Calculations on a surface Pt atom (bonded to 9 Pt, and to Br of the adsorbate; level with the adsorbate-free surface's top heavy atom; one of 3 alike) beside reacted HBr (split into Br (on Pt) and H (on Pt)) on clean (111) surface of platinum (areal coverage of 0.94 per square nanometer) with r2SCAN+rVV10 (remark: other products may be lower) yield a shortest Pt–Pt bond of 2.68 angstrom, a maximum bond distance r_max(Pt–Pt) of 2.99 angstrom and a surface–adsorbate Pt–Br bond length of 2.57 angstrom.